Computed values

Calculations on double perovskite Ba₂ZnWO₆ (temperature: 300, carriers: holes, doping: 19) with DFT-r2SCAN yield a share of polar phonons in the pure crystal's scattering of holes at 300 K of 92 %, a holes' deformation potential of 2.2 eV, an electronic permittivity, as AMSET was given it of 4.6, a static permittivity, as AMSET was given it of 32.0, a polar phonon's effective energy of 59 meV and a longitudinal modulus, as AMSET was given it of 225 GPa.
Calculations on CsICl₂ [R-3m] (temperature: 300, bands: hse06, carriers: holes, doping: 19) with AMSET (r²SCAN's bands fitted to HSE06's, with spin-orbit coupling) yield a share of polar phonons in the pure crystal's scattering of holes at 300 K of 90 %, a rate at which polar phonons scatter holes in the pure crystal at 300 K of 564.5 per ps, a conductivity with 10¹⁹ holes per cm³ at 300 K by AMSET of 4 S/cm and a Seebeck coefficient with 10¹⁹ holes per cm³ at 300 K by AMSET of 444 μV/K.
Calculations on Sr2ZnN2 [I4/mmm] (temperature: 300, bands: hse06, carriers: holes, doping: 19) with AMSET without the carriers' screening of phonons (r²SCAN's bands fitted to HSE06's, with spin-orbit coupling) yield a share of polar phonons in the pure crystal's scattering of holes at 300 K of 95 %, a rate at which polar phonons scatter holes in the pure crystal at 300 K of 100.7 per ps, a conductivity with 10¹⁹ holes per cm³ at 300 K by AMSET of 18 S/cm and a Seebeck coefficient with 10¹⁹ holes per cm³ at 300 K by AMSET of 352 μV/K.